Computed values

crystal  symmetry  functional  remark  ω_max(Γ) [1/cm]
CrLiSe₂  R3̄m  SevenNet-l3i5 (machine-learned potential)  without LO-TO splitting  268